First-principles data

crystal	system	functional	remark	result
cyclo[CH(SiH$_{3}$)CHCHCHCH]* ⟶ (Cp)* + SiH$_{3}$* on NiSi(111) with mixed Ni/Si termination	-	harmonic transition-state theory on optB88-vdW//rev-vdW-DF2	the same calculation in rev-vdW-DF2 missed its lab check on barriers; a much lower path may exist; the saddle is mainly another motion than the bond's breaking	log10 of the forward rate constant in s⁻¹ (200 °C) -3.9; log10 of the forward rate constant in s⁻¹ (300 °C) -0.9; log10 of the forward rate constant in s⁻¹ (400 °C) 1.2; log10 of the backward rate constant in s⁻¹ (300 °C, per site at unit coverages) -8.8; log10 of the reaction probability per collision from the gas (300 °C) -5.2
the reaction AlHI* → AlH* + I* on Al/Sc-terminated Al3Sc(111)	-	harmonic transition-state theory on r2SCAN+rVV10//rev-vdW-DF2	the same calculation in rev-vdW-DF2 missed its lab check on barriers	log10 of the forward rate constant in s⁻¹ (200 °C) 12.0; log10 of the forward rate constant in s⁻¹ (300 °C) 12.2; log10 of the forward rate constant in s⁻¹ (400 °C) 12.4; log10 of the backward rate constant in s⁻¹ (300 °C, per site at unit coverages) 10.0
*AlHCl$_{2}$ → *AlHCl + *Cl over Ni(111)	-	harmonic transition-state theory on rev-vdW-DF2	this method missed its lab check on barriers; DFT didn't follow the whole path	log10 of the forward rate constant in s⁻¹ (200 °C) 12.2; log10 of the forward rate constant in s⁻¹ (300 °C) 12.2; log10 of the forward rate constant in s⁻¹ (400 °C) 12.2; log10 of the backward rate constant in s⁻¹ (300 °C, per site at unit coverages) 10.6; log10 of the reaction probability per collision from the gas (300 °C) 0.0
reaction Ir(CH3C(O)CC(CH3)O)(acac)2* → Ir(acac)2* + CH3C(O)CC(CH3)O* on Ir(211)	acac: acetylacetonate	harmonic transition-state theory on rev-vdW-DF2	this method missed its lab check on barriers; the barrier may be too low, as DFT didn't follow the whole path	log10 of the forward rate constant in s⁻¹ (200 °C) 10.1; log10 of the forward rate constant in s⁻¹ (300 °C) 10.6; log10 of the forward rate constant in s⁻¹ (400 °C) 10.9; log10 of the backward rate constant in s⁻¹ (300 °C, per site at unit coverages) -9.3
*CCHCHCHCC → *CCCHCHCC + *H over Mo(111)	-	harmonic transition-state theory on RPBE//rev-vdW-DF2	-	log10 of the forward rate constant in s⁻¹ (200 °C) 7.0; log10 of the forward rate constant in s⁻¹ (300 °C) 8.1; log10 of the forward rate constant in s⁻¹ (400 °C) 8.9; log10 of the backward rate constant in s⁻¹ (300 °C, per site at unit coverages) 2.7
reaction CH$_{3}$C* + O* → CH$_{2}$C* + OH* on the Ru(10$\bar{1}$1) surface	-	harmonic transition-state theory on RPBE//rev-vdW-DF2	-	log10 of the forward rate constant in s⁻¹ (200 °C, per site at unit coverages) -3.0; log10 of the forward rate constant in s⁻¹ (300 °C, per site at unit coverages) -0.3; log10 of the forward rate constant in s⁻¹ (400 °C, per site at unit coverages) 1.6; log10 of the backward rate constant in s⁻¹ (300 °C, per site at unit coverages) 6.9
reaction TiCpNCl* → TiCpCl* + N* on N/Ti-terminated TiN(100)	-	harmonic transition-state theory on rev-vdW-DF2	this method missed its lab check on barriers	log10 of the forward rate constant in s⁻¹ (200 °C) -13.6; log10 of the forward rate constant in s⁻¹ (300 °C) -9.0; log10 of the forward rate constant in s⁻¹ (400 °C) -5.7; log10 of the backward rate constant in s⁻¹ (300 °C, per site at unit coverages) 11.3
SiN(a) → N(a) + Si(a) dissociation step on the Si-terminated (112) facet of tetragonal MoSi$_{2}$	-	harmonic transition-state theory on r2SCAN+rVV10//rev-vdW-DF2	the same calculation in rev-vdW-DF2 missed its lab check on barriers; the surface itself rearranges; the saddle has no imaginary mode on a rigid slab	log10 of the forward rate constant in s⁻¹ (200 °C) 6.8; log10 of the forward rate constant in s⁻¹ (300 °C) 7.9; log10 of the forward rate constant in s⁻¹ (400 °C) 8.7; log10 of the backward rate constant in s⁻¹ (300 °C, per site at unit coverages) 7.5